Calculated properties

formula  symmetry  system  functional  result  observed
tetragonal Zr3GeO8  No. 121  -  G0W0 from r²SCAN (with r²SCAN's spin-orbit coupling added)  theoretical offset of the smallest direct gap above the band gap in G0W0 with SOC 0.20 eV  -
cubic MgAl7  No. 225  -  r2SCAN  net spin moment 0.00 μB per atom  -
monoclinic TlCuO  No. 15  -  r²SCAN+U  cell volume per atom 19.5 Å3/atom  -
cubic LiY3S4  No. 221  -  r2SCAN  net spin moment 0.00 μB per atom  -
monoclinic In4SeS3  No. 9  -  HSE06  theoretical E_g 2.25 eV  -
hexagonal LiSn4  No. 187  -  r2SCAN  rms group velocity of electrons at the Fermi energy 11.75 10⁵ m/s; Drude plasma frequency for E ∥ a 9.13 eV; ω_p,b 9.13 eV; c-axis plasma energy ħω_p 6.85 eV  -
SOF2  P21  -  HSE06+D3  net spin moment 0.00 μB per atom  -
trigonal Mg4V2O9  No. 165  -  r2SCAN  κ_L along the highest-κ direction at 300 K (r2SCAN, BTE) 5.12 W m-1 K-1; ratio of lattice thermal conductivity to coefficient of linear thermal expansion at 300 K (r2SCAN) 0.47 MW/m  -
tetragonal Cs2CdGeSe4  No. 121  -  r²SCAN+rVV10  κ_L along the highest-κ direction at 300 K (r2SCAN, BTE) 2.13 W m-1 K-1  -
In2TeSe2  I41md  -  r²SCAN+rVV10  shear modulus of elasticity 12 GPa; Young's modulus 29 GPa  -
LiTl2CrF6  P-3m1  (0001) surface  r2SCAN  surface energy σ 0.28 J m-2  -
C49 TiSi2  Cmcm  spin-orbit: if heavy  linear response in r²SCAN  electron-phonon coupling constant 0.21  -
rhombohedral Bi4Ti3O12  No. 148  -  r²SCAN+U  theoretical E_g 2.55 eV  Bi4Ti3O12 (phase not stated): band gap 3.1 eV
hexagonal Mn2SbTe  No. 187  double counting: following, bands: r2scan, kelvin: 600, wavelength: 5000  r²SCAN+DMFT at 600 K with no U on the anions, paramagnetic, from the conductivity under 0.5 eV  DMFT plasma frequency from the optical conductivity below 0.5 eV 2.93 eV  -
pyrochlore La2Hf2O7  Fd-3m  -  r2SCAN  density 7.93 g/cm3; formation energy ΔE_cp relative to the most competing phases -70 meV atom⁻¹; atomization energy per atom 7.53 eV/atom  density 7.84 g/cm³ (pyrochlore)
tetragonal Ni3PtZn4  No. 123  -  phonons alone in r²SCAN, at 300 K  electron mean free path λ at 300 K (r2SCAN) 28.0 nm  -